| Compound | Symmetry | System | Functional | Remark | Result |
|---|---|---|---|---|---|
| OH/H-terminated Si$_{0.5}$Ge$_{0.5}$(100) (OH on Si and H on Ge in each dimer, alternating sides of the row) | - | etch step (*Ge)2(*GeH)Si(OH) + H2O(g) + H2O(g) → (*Ge)2Si(OH)2 + *GeH2 + H2O(g) (H2O breaking the Si-Ge dimer bond, with a second H2O as the proton's relay), Si site with initial bond lengths Si-O 1.66 Å and Si-Ge 2.39, 2.39, 2.46 Å, breaking the 2.46 Å bond, 1.22 nm² cell | HSE06-D3(BJ)//r²SCAN+rVV10 with a ωB97M-V cluster correction | r2SCAN+rVV10 missed its lab check on barriers; a higher saddle may lie on the way; one random arrangement of the alloy | forward barrier from the adsorbed state 1.13 eV; energy of the transition state with respect to the infinitely separated reactants -0.10 eV; energy barrier for the back reaction from the adsorbed product complex 1.23 eV |
| Ni at the Σ3(111)[1-10] symmetric tilt CTB of fcc Cu | - | substitutional solute on the Cu site, 6.02 atoms nm⁻² | r²SCAN | the solute's site lies off the boundary plane | minimum Ni-Cu distance 2.50 Å; Q$_{Bader}$ of solute Ni -0.08 e; expansion normal to the boundary relative to the clean boundary -0.02 Å |
| interstitial N in the Nb(110) subsurface | - | energetically most favourable site up to 2.15 Å into the slab, at 1.6 N atoms per square nanometre | RPBE on rescaled rev-vdW-DF2 geometries | the same calculation in rev-vdW-DF2 missed its lab check on pure metals | E$_{abs}$(N) vs. NH$_3$(g) − 3/2 H$_2$(g) (exothermic if < 0) -0.91 eV; energy difference ΔE with respect to N at the surface adsorption site 0.52 eV |
| clausthalite (PbSe) | - | substitutional Nb on the Pb site, growth conditions chosen to minimise the dopant's formation energy, chemical potentials of -0.69 eV (Nb) and 0 eV (Pb) referenced to the elements | r²SCAN+rVV10 with HSE06 band edges | not checked against measurements | defect formation energy at the valence band maximum (q = +3) -0.18 eV; defect formation energy at the valence band maximum (q = +2) 0.32 eV; midgap formation energy 0.90 eV |
| amorphous Ga-Zn oxide (Ga:Zn = 2:1) | - | O atom (bonded to 2 Ga and 1 Zn; 2.77 Å from the defect) at interstitial H (charge -1; as a hydroxyl; nearest metals Ga at 2.4 Å, Zn at 2.7 Å, Ga at 2.8 Å, Ga at 3.0 Å and Ga at 3.0 Å) | r²SCAN | not checked against measurements; a learned potential made the glass; metals trap two of the electrons; without the cell's charged background, about 0.2 eV higher per unit of positive charge; with the core hole its sign may differ | O 1s binding energy shift without final-state effects, relative to the O average in the defect-free film -0.24 eV; initial-state chemical shift of the O 1s XPS binding energy from the same atom's defect-free value -0.09 eV |
| H-covered 4H-SiC(11-20) | - | reaction SiH2Cl2(g) + H* → SiH2Cl* + HCl(g) (exchange with a surface group; the molecule's Si atom gives one of its own H atoms to the leaving group, and takes the surface's) at a surface Si atom, 1.07 nm² cell | transition-state theory on RPBE//r²SCAN+rVV10 | not checked against measurements; a lower path may exist | log10(r/s⁻¹) per free site from the gas at 1 Torr and 1100 °C -7.7; log10(r/s⁻¹) per free site from the gas at 1 Torr and 1350 °C -5.9; log10(r/s⁻¹) per free site from the gas at 1 Torr and 1600 °C -4.5 |
| amorphous In-Ga-Zn oxide (In:Ga:Zn = 1:2:1) | - | O atom (bonded to 1 In and 2 Ga at 1.84 to 2.06 Å), defect-free, quenched sample 8 | r²SCAN | such values missed their lab check; a learned potential made the glass | ¹⁷O quadrupolar coupling constant C_Q 5.05 MHz; asymmetry parameter of the nuclear quadrupole interaction 0.23 |
| diamond cubic Si | - | Ti in an interstitial position, charge 0, spin 1, about C3v symmetry, nucleus: Si with 4 Si at 2.35 to 2.42 Å and 1 Ti at 2.75 Å, 2.75 Å from the atom with the most spin, mean of 3 alike | PBEsol on HSE06 geometries | the ground state is unsure | Voronoi spin population of the atom 0.086 electrons |
| the reaction SiHOCH3* → CH3O* + SiH* on Si-terminated ZrSi2(021) (axes c < a < b) | - | - | rev-vdW-DF2 | - | TS O···Si distance (bond cleavage) 2.25 Å; rigid-slab imaginary frequency at the first-order saddle point, given as a positive number 193 cm^-1; Bader charge on the adsorbate in the transition state (net) -0.65 e; zero-point vibrational energy correction to the forward reaction barrier -0.05 eV |
| a single Ge adatom on Ta(110) | - | - | transition-state theory on PBEsol with r²SCAN+rVV10's prefactor | the same calculation in r2SCAN+rVV10 missed its lab check on barriers | hopping rate per path in the easiest direction at 25 °C 250 s⁻¹; hopping rate per path in the easiest direction at 100 °C 29000 s⁻¹; hopping rate per path in the easiest direction at 250 °C 6.3e+06 s⁻¹; hopping rate per path in the easiest direction at 400 °C 1.3e+08 s⁻¹ |
| amorphous InGaZnO4 | - | Zn atom (bonded to 5 O; 3.54 Å from the defect) at an O vacancy with one H 2.7 Å away (charge -1; as H on metal; the missing O was bonded to 1 In and 3 Zn; the metals nearest to the vacant site are In at 1.4 Å, Zn at 2.2 Å, Zn at 2.4 Å, Zn at 3.0 Å and In at 3.2 Å) | LAK on r²SCAN geometries | such values missed their lab check; a learned potential made the glass; metals trap two of the electrons, and in HSE06 such forms are almost never as stable as charge +1; includes a lasting rearrangement of the glass; the sign means little, as η is near 1 | ⁶⁷Zn quadrupole coupling C_Q (eQV_zz/h) -8.1 MHz |
| rock-salt MgO | - | substitutional Li on the Mg site adjacent to substitutional Ga on the Mg site, charge +1, spin 1/2, about Cs symmetry, nucleus: O with 6 Mg at 2.07 to 2.13 Å, 2.94 Å from the atom with the most spin, mean of 2 alike | r²SCAN on HSE06 geometries | HSE06, which gave the structure, may spread the hole too far; in a test radical the isotropic part was over 25% off the all-electron value | ¹⁷O isotropic hyperfine coupling constant -3.00 MHz; A$_{dip}$(¹⁷O) (A∥ = A$_{iso}$ + 2A_dip) -5.35 MHz |
| amorphous In-Ga mixed oxide with a molar In-to-Ga ratio of 1:1 | - | Ga atom (bonded to 4 O; to 5 O without the defect; 2.36 Å from the defect) at an O vacancy (charge 0; the missing O was bonded to 2 In and 2 Ga; nearest metals In at 2.0 Å, Ga at 2.0 Å, Ga at 2.4 Å, In at 2.9 Å and In at 3.4 Å) | r²SCAN | such values missed their lab check; a learned potential made the glass; the sign means little, as η is near 1 | NQCC C_Q for Ga-71 13.0 MHz; asymmetry parameter of the nuclear quadrupole interaction 0.92 |
| TaB$_2$ | P6/mmm, hexagonal | Cr in an interstitial position | RPBE on r²SCAN geometries | not checked against measurements; it pushes an atom of B off its site | heat of solution of Cr from bulk chromium 6.25 eV |
| SiH$_2$Cl$_2$* → SiH$_2$Cl* + Cl* on Si-terminated C54-TiSi$_2$(111) with 15.4 F/nm² preadsorbed | - | A = 1.36 nm² | harmonic transition-state theory on r²SCAN+rVV10//rev-vdW-DF2 | the same calculation in rev-vdW-DF2 missed its lab check on clean surfaces' barriers; the layer has a lower arrangement that the search missed; the surface itself rearranges; counts from the reactant's rearranged layer; may include a further rebuilding of the surface | log10 of the reactive uptake coefficient at 300 °C, excluding site blocking by the layer -15.5 |
| m-ZrO$_2$ | - | substitutional Si on the Zr site adjacent to substitutional Hf on the Zr site, charge state 0 | r²SCAN | - | QTAIM charge of a single O atom 0.8 Å away from the defect centre -1.50 e; QTAIM charge of a single O atom 1.8 Å away from the defect centre -1.30 e; QTAIM charge of a single O atom 2.5 Å away from the defect centre -1.51 e; QTAIM charge of a single O atom 2.6 Å away from the defect centre -1.30 e; QTAIM charge of a single O atom 2.7 Å away from the defect centre -1.35 e; QTAIM charge of a single O atom 2.8 Å away from the defect centre -1.49 e |
| amorphous In-Zn mixed oxide with a molar In-to-Zn ratio of 1:1 | - | O atom (neighbours Zn at 2.03 Å (which has 4 O), In at 2.10 Å (5 O), Zn at 2.10 Å (4 O), In at 2.20 Å (5 O)), defect-free, melt-quenched sample 7, broadened by 1 eV, energy scale aligned to the experimental peak of ZnO | r²SCAN with a full core hole | not checked against measurements; a learned potential made the glass | O K-edge absorption cross section at the 1st of 4 peaks 0.93 Mb; O K-edge XAS peak cross-section (peak 2 of 4) 0.84 Mb; peak absorption cross section σ$_{peak}$ at the oxygen K edge (3rd peak out of 4) 0.56 Mb; photoabsorption cross-section σ at O K-edge peak 4 of 4 0.49 Mb |
| reaction IrCl(CO)* → IrCl* + CO* on Si-terminated IrSi(011) (axes b < a < c) precovered with 2.5 Cl per nm² | - | A = 1.57 nm² | harmonic transition-state theory on r²SCAN+rVV10//rev-vdW-DF2 | the same calculation in rev-vdW-DF2 missed its lab check on clean surfaces' barriers | log10 of the reverse rate coefficient in s⁻¹ per surface site at 300 °C, for unit coverages of the reacting species 8.1 |
| N on O's site near the interface of amorphous Al2O3 on amorphous InGaZn4O7 | - | 1.0 Å into the amorphous InGaZn4O7 from interface 1, at a site bonded to 1 Al + 2 Ga + 1 Zn | HSE06 | one site in one model; this method missed its lab check | isotropic hyperfine coupling constant A$_{iso}$ of the 14N nucleus with the most spin density, charge state 0 25.3 MHz |
| CH$_2$CCH(ads) → CHCCH(ads) + H(ads) on tetragonal MoSi$_2$(110) (Mo/Si termination) | - | - | optB88-vdW//rev-vdW-DF2 | the same calculation in rev-vdW-DF2 missed its lab check | intrinsic activation energy of the surface step, from the adsorbed reactant 0.84 eV |
| amorphous In-Ga-Zn oxide (In:Ga:Zn = 1:3:6) | - | metal atom (of those within 4 Å) whose 1s level changes most at an O vacancy (charge +2) | r²SCAN | such values missed their lab check, which had only other elements; a learned potential made the glass; most sites include a lasting rearrangement of the glass | mean abs(C_Q) of ¹¹⁵In over 6 sites where the atom is In 245 MHz; unsigned quadrupolar coupling C_Q of the ¹¹⁵In nucleus, lowest value among 6 sites where the species is In 125 MHz; upper end of the range of ¹¹⁵In C_Q magnitudes at 6 indium sites 310 MHz; 1σ width of the distribution of indium-115 quadrupolar coupling (C_Q) magnitudes over 6 In sites 65 MHz |
| anatase TiO$_2$ | I4$_1$/amd, tetragonal | substitutional Sn on the Ti site | r²SCAN | this charge state isn't settled | net atomic charge of Sn from Bader analysis, defect charge state +2 2.63 e |
| C | Fd-3m | Be on C's site next to interstitial C, charge -1, spin 1/2, about C1 symmetry, nucleus: C with 4 C at 1.44 to 1.57 Å, 2.26 Å from the atom with the most spin | DD-PBE0 on HSE06 geometries | this charge is never the stable one | isotropic ¹³C hyperfine coupling constant 67.3 MHz; anisotropic ¹³C HFC A$_{aniso}$ (A∥ = A$_{iso}$ + 2A_aniso) 5.47 MHz; Voronoi spin population of the atom 0.042 electrons |
| interstitial H near the interface of Al2O3 on As-terminated GaAs(001) | - | 4.4 Å into the amorphous Al2O3 from interface 1, the upper As-terminated (001) face of GaAs against Al2O3, bonded to 1 O at charge +1, bonded to 1 Al at charge -1 | HISS | one site in one model; its depth differs with its charge; the same calculation in HSE06 missed its lab check | E$_t$ − E$_v$ (+1/-1), GaAs 0.29 eV |
| orthorhombic antipolar Hf$_{0.5}$Zr$_{0.5}$O$_2$ (space group No. 61, Pbca) containing yttrium on 12.5% and molybdenum on 6.25% of its cation sites | - | cell and ions relaxed to zero stress, single Hf$_{13}$Zr$_{13}$Y$_4$Mo$_2$O$_{64}$ SQS cell | r²SCAN+rVV10 | not checked against measurements | pseudocubic lattice parameter, shortest axis 5.046 Å; second-longest pseudocubic lattice parameter 5.093 Å; largest of the three pseudocubic cell lengths 5.261 Å |
| second transition state in the aqueous cleavage of the Si-P bond of Si(OH)3-PH2 (a cluster model of phosphorus-doped silicon) by F⁻ | - | 3 further explicit waters, etchant at 1 mol/L, associative path; at this point: Si-P breaks | B3LYP-D4/C-PCM | - | Si-P bond distance (bond to the leaving group) 2.921 Å; magnitude of the imaginary vibrational frequency 127 cm^-1 |
| clean Ge(001)-(2×1) | - | reaction Si2H6(g) → Si2H5* + H* (dissociative adsorption) at neighbouring atoms of two dimers in one row (bare Ge and bare Ge), surface supercell of 2.56 nm² | transition-state theory on rev-vdW-DF2//r²SCAN+rVV10 | r2SCAN+rVV10 missed its lab check on barriers | log10(rate/s⁻¹) per free site from the gas at 1 Torr, 300 °C 0.2; log10(rate/s⁻¹) per free site from the gas at 1 Torr, 400 °C 0.3; log10(rate/s⁻¹) per free site from the gas at 1 Torr, 500 °C 0.4; log10 of the rate constant in s⁻¹ from the adsorbed state at 300 °C 7.2; log10 of the rate constant in s⁻¹ from the adsorbed state at 400 °C 7.8; log10 of the rate constant in s⁻¹ from the adsorbed state at 500 °C 8.3 |
| Al2SbAs | P-4m2 | Sn on Sb's site, an ordered alloy, with the pure elements as reservoirs | HSE06 | not checked against measurements | midgap formation energy 1.50 eV; equilibrium charge state for a mid-gap Fermi level -1 e; defect formation energy at the valence band maximum (q = 0) 1.65 eV; defect formation energy at the valence band maximum (q = -1) 2.17 eV |
| oxidation of the Ge–Ge bond in the germanium cluster model Ge(OH)$_3$–GeH$_3$ by ClO⁻ in aqueous solution | - | explicit solvation by 3 extra H2O, etchant conc. 1 M, nonconcerted oxidation, alternate mechanism to the lowest found | PBE0-D3(BJ)/SMD//B3LYP-D4 | this method missed its lab check; only the oxidant's O transfer was searched, and its Cl transfer may be much faster; ωB97M-V's barriers for Ge and SiGe are far above those from measured etch rates | effective activation Gibbs energy at 25 °C (maximum rise above the lowest preceding minimum, reactants included) 68.4 kJ/mol |
| shorted PbTiO$_3$-based FeCAP (P4mm phase, (001) orientation) with Pt(001) electrodes | - | 17 cation planes thick, ending in TiO2, fcc Pt strained to fit the film, abrupt single-domain model, with Al in place of all the outermost cations at its top interface, polarized toward the top interface, reached by spontaneous reversal from the opposite polarity | PBEsol on r²SCAN+rVV10 geometries | not checked against measurements; carriers spilled into the film in r2SCAN+rVV10, so barriers and fields reflect a pinned band edge, not the interface | shift of the top interface's electron barrier from the stoichiometric interface's (with the stoichiometric capacitor polarized the opposite way) -0.77 eV |
| amorphous In-Ga-Zn oxide (In:Ga:Zn = 2:1:1) | - | O atom (bonded to 2 In, 1 Ga and 1 Zn; to 3 In and 1 Ga without the defect; 1.87 Å from the defect) at an O vacancy (charge 0; the missing O was bonded to 2 In, 1 Ga and 1 Zn; nearest metals Ga at 2.2 Å, Zn at 2.2 Å, In at 2.3 Å, In at 2.6 Å and In at 3.0 Å) | HSE06 on r²SCAN geometries | such values missed their lab check; a learned potential made the glass; includes a lasting rearrangement of the glass | ¹⁷O quadrupolar coupling constant C_Q 3.00 MHz |
| regular Si-O bond near the interface of HfO$_2$/SiO$_2$ on Si$_{0.75}$Ge$_{0.25}$(001) strained to Si | - | 1.7 Å into the amorphous SiO2 from interface 1, the upper (001) face of Si0.75Ge0.25 against SiO2, total charge 0, reaction: among the atoms of Si-O + H2, a step that breaks Hf-H and H-H and forms O-H and Si-H | r²SCAN | one path at one site in one model; a more direct path may be much lower; not checked against measurements | forward activation energy 2.98 eV; reverse barrier 0.95 eV |